Calculated properties

Pbcn HfO₂ (111) slab in vacuum (5 cation layers), Miller indices referred to a 4.9 × 5.7 × 5.2 Å cell, under -1.5% biaxial strain, clean surfaces by r²SCAN+rVV10 (remark: not checked against measurements; it may have no barrier to the lower form; only metastable) → mean bond distance from O to its 2 nearest-neighbor cations at the surface where the vacuum level is higher 2.00 Å, average Bader charge of O bonded to 2 cations at the surface with the higher vacuum level -1.27 e, mean bond distance from O to its 3 nearest-neighbor cations at the surface where the vacuum level is higher 2.12 Å, average Bader charge of O bonded to 3 cations at the surface with the higher vacuum level -1.32 e, mean bond distance from O to its 4 nearest-neighbor cations at the surface where the vacuum level is higher 2.26 Å, average Bader charge of O bonded to 4 cations at the surface with the higher vacuum level -1.40 e